- Ti6CN in P-31c, (11-21) surface: PBEsol surface energy γ 2.4 J/m²
- Ti2Ga5 in Cmcm, (131)-oriented surface: r²SCAN (remark: perhaps lowered by a distortion) surface energy γ 1.4 J/m²
- Nb3AsTe3 in P63/m, (10-10)-oriented surface: PBEsol surface energy γ 0.9 J/m²
- CaAl2Si2-type BaCd2As2, (10-12)-oriented surface: r2SCAN+rVV10 surface energy γ 0.7 J/m²
- Na2ZnSiO4 in Pc, (011) surface: r²SCAN (remark: may be polar) surface energy γ 0.8 J/m²
- CuInSnSe4 in I-4, (100)-oriented surface: r²SCAN surface energy γ 0.4 J/m²
- Na3AlP2 in Ibam, (110)-oriented surface: r2SCAN+rVV10 surface energy γ 0.6 J/m²
- Fe7Ni3 in C2/m, (310) surface: r²SCAN surface energy γ 2.5 J/m²
- YTa3O9 in P21/m, (102)-oriented surface: r²SCAN surface energy γ 1.1 J/m²
- SrV3O7 in Pmmn, (111)-oriented surface: r2SCAN+U (remark: perhaps lowered by a distortion) surface energy γ 0.8 J/m²
- Dy2AsSe in Pmmn, (001)-oriented surface: r2SCAN+rVV10 surface energy γ 1.1 J/m²
- gamma′-Ni3Al in Pm-3m, (111) surface: r²SCAN surface energy γ 2.1 J/m²
- Cu2Si in P-62m, (11-21) surface: r²SCAN surface energy γ 0.9 J/m²
- ZnInGeAs3 in I-42d, (110)-oriented surface: r²SCAN surface energy γ 0.6 J/m²
- Ni3Pt4Al in I4/mmm, (114)-oriented surface: r²SCAN surface energy γ 1.8 J/m²
- Ba4CaZnSi8B4O28 in Cm, (110)-oriented surface: r²SCAN surface energy γ 1.2 J/m²
- Na2Pb3Br8 in R-3m, (10-14)-oriented surface: r2SCAN+rVV10 surface energy γ 0.2 J/m²
- Sm2PdGa3 in Cm, (001)-oriented surface: r²SCAN surface energy γ 1.1 J/m²
- CuCd2GaTe4 in I-4, (102) surface: r²SCAN surface energy γ 0.3 J/m²
- ZrPdAl2 in Cmcm, (041) surface: r²SCAN surface energy γ 1.8 J/m²
- Sc7In8AlSe16 in C2/m, (110) surface: r²SCAN surface energy γ 0.3 J/m²
- YSc2Mg2 in I4/mmm, (105) surface: PBEsol surface energy γ 1.1 J/m²
- Y3AgN in Imma, (010)-oriented surface: r²SCAN surface energy γ 1.2 J/m²
- ScZr2N2 in Immm, (001) surface: r²SCAN surface energy γ 2.0 J/m²